We ran DFT-r2SCAN on the (10-1) surface of Rb2MgZn2Si2H10 (P-1) and found that its ionization potential (IP) is 4.17 eV.

When La₅Ag₂Sb (I4/mcm) (compare: mixture) is calculated with LDA against the same mixture relaxed again, the LDA energy relative to the mixture of competing phases is 31 meV per atom.

We ran DFT-HSE06 on MgBeSe₂ (I-42d) and found that its calculated band gap is 3.62 eV.

We ran r²SCAN+D4 on HAsO₃ (C2/c) and found that its volume is 9.3 Å^3/atom.

When the (110) surface of Li10RhIrPd8In12 (F-43m) is calculated with DFT-r2SCAN (remark: on the Li4RhIrPd4In6 side of (110), C next to Ir and Li, H to Ir), the CH₄ dissociation barrier starting from the gas-phase molecule at the r2SCAN level is 0.68 eV, the CH₄ dissociation barrier relative to the adsorbed molecule at the r2SCAN level is 0.82 eV, the r2SCAN saddle-point energy for CH₄ dissociation is 0.68 eV and the DFT-r2SCAN energy of side-by-side CH₄ dissociation products is -0.20 eV.

When a Cu₃Al₂(511) slab (Cmcm) is calculated with DFT-r2SCAN, the surface formation energy is 1.46 J/m2.

When a SrLaSnSbO₇(011) slab (Imma) is calculated with DFT-r2SCAN, the surface formation energy is 1.47 J/m2.

We ran DFT-r2SCAN on the (101) surface of VCr2 (I4/mmm) and found that its surface formation energy is 2.57 J/m2.

When Ni₃Ge₃V₂O₁₂ (I2₁2₁2₁) is calculated with r²SCAN+U (remark: the magnetic order is undecided), the total magnetic moment per atom is 0.10 Bohr magnetons per atom.

When Co₃Al₂Si₃O₁₂ (Ia-3d) is calculated with r²SCAN+U, the calculated band gap is 3.85 eV.

We ran DFT-r2SCAN on Ti₄NbN₅ (C2/m) and found that its enthalpy of formation is -1.79 eV/atom.

We ran DFT-r2SCAN on Sr₃Pd₂O₅ (Immm) and found that its volume is 14.7 Å^3/atom.

When a (110)-oriented surface of costibite (CoSbS) (NM calculation) is calculated with DFT-r2SCAN, the surface formation energy is 0.76 J/m2.

We ran r²SCANh on Zn16Sn15TeO48 (P1) and found that its volume is 11.2 Å^3/atom.

We ran DFT-HSE06 on Ti₂ON₂ (P1) and found that its calculated band gap is 2.08 eV.

When AlW₂O₆ (P4₂/mnm) is calculated with DFT-r2SCAN, the density is 8.82 g/cm^3 and the E_coh is 6.55 eV/atom.

We ran DFT-r2SCAN on Mg₂Ni₂₁B₆ (Fm-3m) and found that its density is 7.90 g/cm^3, its E_hull (compound itself excluded from the hull) is -9 meV per atom, its E_coh is 5.04 eV/atom and its total DOS at the Fermi energy is 0.58 per eV per atom.

When nickel at an interstitial site in magnesite (MgCO₃) is calculated with r²SCAN, against HSE06's band edges, the donor ionization energy is 2.88 eV, the acceptor energy level EA measured from the top of the valence band is 5.94 eV and the deepest defect energy level (above the VBM or below the CBM, whichever is closer) is 2.88 eV.

When interstitial H in β-Li3TaO4 (C2/c) is calculated with derived from HSE06, and from the study of a defect (r²SCAN, against HSE06's band edges), the E_form(H⁺) at the H donor level is 2.57 eV.

We ran r²SCAN+rVV10 on the (001) surface of ZrTe (I41md) and found that its surface formation energy is 1.45 J/m2.

We ran r²SCAN+rVV10 on a substitutional beryllium impurity at the aluminum site in AlSeI (Pnma) and found that its width of the acceptor-related luminescence band at room temperature is 0.37 eV.

When LiCaAs (P-62m) is calculated with r²SCAN+rVV10, the bulk modulus K is 49 GPa.

We ran DFT-r2SCAN on WMoC (P31m) and found that its shear elastic modulus is 166 GPa and its E-modulus is 427 GPa.

We ran DFT-r2SCAN on the (001) surface of MnAg5Sb2 (Pmm2) and found that its surface formation energy is 0.40 J/m2.

When TiS (R3m) is calculated with r²SCAN+rVV10 (remark: the magnetic order is undecided), the total magnetic moment per atom is 0.00 Bohr magnetons per atom.

When AmN (Fm-3m) is calculated with DFT-r2SCAN, the maximum local magnetic moment is 5.60 μ_B, the μ0M is 2.23 T, the spin polarization ratio at the Fermi energy (absolute value) is 100 % and the energy gain of the FM state over the most stable alternative spin configuration is 225 meV per magnetic atom.

We ran r²SCAN+rVV10 on Hg₂Zn₂Se₃S (C2) and found that its bulk modulus K is 63 GPa.

We ran DFT-HSE06 on NaGdZn₆Ni₈(CN)₃₂ (I-4) and found that its calculated band gap is 4.10 eV.

We ran DFT-r2SCAN on Y12O12(CN2)4TeSe (P-3m1) and found that its density is 4.72 g/cm^3, its E_hull (compound itself excluded from the hull) is 21 meV per atom and its E_coh is 6.76 eV/atom.

When BaGeO₃ (P2₁2₁2₁) is calculated with the study of doping limits (r²SCAN, against HSE06's band edges), the Fermi-level limit for hole doping, measured upward from the top of the valence band is 1.29 eV.

We ran r²SCAN+rVV10 on a CaSnF₆(01-12) slab (R-3) (atoms: as cut, against: CdTe) and found that its ionisation energy I at the semilocal level is 10.85 eV, its χ (semilocal DFT) is 4.49 eV, its E_CBM − E_CBM(CdTe) at the semi-local DFT level is -0.16 eV, its hole barrier height Φh from CdTe (semilocal DFT) is 5.35 eV and its semilocal min(CBO, VBO) vs. CdTe is -0.16 eV.

When PtSn₂Se₂ (Pca2₁) is calculated with r²SCAN+rVV10, the volume is 25.0 Å^3/atom.